Zn2MoO5 [Pna2_1, orthorhombic] by r2SCAN meta-GGA -> mean atomic volume 13.5 Å³ per atom
FeRu(BO3)2 [R-3, rhombohedral] by PBEsol+U -> high-frequency dielectric constant 5.92, lowest Γ-point optical vibrational wavenumber 226 cm-1, frequency of the highest optical mode at the Γ point (LO–TO splitting included) 1324 cm-1
GeSi [P3112], no spin by r2SCAN meta-GGA -> mean atomic volume 23.1 Å³ per atom
Cs4(CN)Br3 [R3m, rhombohedral] by diffusion Monte Carlo on cohesion (with LDA's fixed nodes) -> cohesive energy E_coh from diffusion quantum Monte Carlo 3.69 eV/atom
Lu2Ta3ReRu8OsSn5 [P1, triclinic] by r2SCAN meta-GGA -> mean atomic volume 16.4 Å³ per atom
Te2S4 [Cmc2_1, orthorhombic] by rev-vdW-DF2 -> theoretical minimum vertical gap between the valence and conduction bands 1.21 eV
MgAl2Se4 [R-3m, rhombohedral] by r2SCAN meta-GGA -> high-frequency dielectric constant ε_∞ (r2SCAN) 5.07
AuCd [P213] by r2SCAN meta-GGA -> ρ_calc 13.31 g/cm^3, energy relative to competing phases 33 meV atom⁻¹, cohesive energy of the solid 2.43 eV/atom, Fermi-level density of states 0.28 per eV per atom [measured: AuCd (trigonal, P31m): density = 14.02 g/cm³ (298 K, X-ray density, X-ray diffraction)]